{"formula": "tetragonal LaBiTe", "sg": "P4/nmm, #129", "xc": "BLYP", "theoretical energy gap between occupied and unoccupied states [eV]": 0.000}
{"formula": "Ga4P3Sb", "sg": "P3m1", "case": "neutral P vacancy (site 1 of 3), 32-atom cell", "xc": "GGA-PBEsol", "remark": "doubtful: the moment doesn't fit the electron count, so bands are partly filled on this k-mesh", "theoretical energy gap between occupied and unoccupied states [eV]": 0.000}
{"formula": "trigonal TiMo3Se4Te4", "sg": "P3m1, #156", "case": "S-on-Se substitution (site 2 of 4), 1 out of 12", "xc": "HSE", "theoretical energy gap between occupied and unoccupied states [eV]": 0.029}
{"formula": "cubic LiZrPdIn", "sg": "F-43m, #216", "case": "neutral Zr-on-Pd antisite, 32-atom host supercell", "xc": "HSE", "remark": "doubtful: the moment doesn't fit the electron count, so bands are partly filled on this k-mesh", "theoretical energy gap between occupied and unoccupied states [eV]": 0.000, "total spin magnetic moment of the cell [Bohr magnetons]": 3.25, "largest single-site spin moment (m_max) [Bohr magnetons]": 0.878}